{"compound": "VSe2 (vanadium diselenide)", "system": "nanosheet, ε_xx = +1%, other strain components zero, x ∥ shortest lattice vector", "method": "DFT-PBEsol", "remark": "not the ground state", "work function [eV]": 5.05}
{"compound": "ReSSe", "system": "nanosheet", "method": "DFT-PBEsol", "work function [eV]": 4.27}
{"compound": "SnTe5", "system": "nanosheet", "method": "DFT-PBEsol", "work function [eV]": 4.95}
{"compound": "MoTe2 (molybdenum ditelluride)", "system": "nanosheet, uniaxial ε = +3% along the shortest lattice translation", "method": "DFT-PBE", "work function [eV]": 4.70}
{"compound": "WAsBr", "system": "sheet, -0.5% biaxial strain in its plane", "method": "DFT (LDA)", "work function [eV]": 4.68}
{"compound": "TaS2 (tantalum disulfide)", "system": "nanosheet, in-plane ε_xx = ε_yy = -0.8%", "method": "DFT-PBEsol", "work function [eV]": 5.94}
{"compound": "NbO3SW", "system": "nanosheet", "method": "DFT-PBE", "work function [eV]": 6.46}
{"compound": "F2Li", "system": "nanosheet", "method": "BLYP", "work function [eV]": 9.70}
{"compound": "VMoO5 (vanadyl molybdate)", "system": "nanosheet, in-plane uniaxial ε = -1%, ⊥ shortest lattice translation", "method": "DFT-PBEsol", "work function [eV]": 5.47}
{"compound": "Se2SnTe2Zr", "system": "nanosheet", "method": "DFT-HSE06", "remark": "doubtful: this k-mesh is coarse for a metal", "work function [eV]": 5.76}
{"compound": "CrTe2 (chromium ditelluride)", "system": "nanosheet", "method": "revPBE", "work function [eV]": 5.11}
{"compound": "Nb2PdTe6", "system": "nanosheet, in-plane ε_xx = ε_yy = +1.5%", "method": "DFT (LDA)", "work function [eV]": 5.06}